{"formula": "Sc4Si3Ge", "sg": "Cm", "xc": "rMS-RPBEl", "remark": "doubtful: it includes the strain energy of another functional's geometry", "E_mix (ref. ScSi and ScGe, both Cmcm) [meV per atom]": 5.767}